Calculated properties

Within HSE06+D3(BJ), an O dangling bond (backed by one Al) with F in place of the O near the interface of amorphous Al2O3 on monolayer MoS2 (0.3 Å into the amorphous Al2O3 from interface 2) (remark: one site in one model; shallow levels aren't counted) is found to have a stable charge state across the band gap of monolayer MoS<sub>2</sub> of 0.00 e. an O vacancy near the interface of amorphous HfO<sub>2</sub> on single-layer MoS<sub>2</sub> (1.1 Å from interface 1 in a-HfO<sub>2</sub>, coordinated by 2 Hf) was studied in HISS (remark: one site in one model; shallow levels aren't counted; the defect moves or rebonds away from this site; a lower structure may be missing), where its stable charge state across the band gap of monolayer MoS<sub>2</sub> equals 2 e. an N vacancy near the interface of h-BN on monolayer MoS2 (5.1 Å into the h-BN from interface 2, at a site bonded to 3 B) was studied in TASK (remark: one site in one model; shallow levels aren't counted), where its stable charge state across the band gap of monolayer MoS<sub>2</sub> equals 1 e.